Simulation summary

With r2SCAN meta-GGA, we obtain for InTiS2 (C2/m, no. 12) a band center ε_3p − EF of occupied S states of -3.91 eV.